ScAlO3 perovskite in Pnma
functional: HSEsol
total magnetic moment per atom: 0.00 Bohr magnetons per atom

KXe34Cl in P-6m2
functional: rev-vdW-DF2
ρ_calc: 3.70 g/cm3
energy relative to competing phases: 88 meV per atom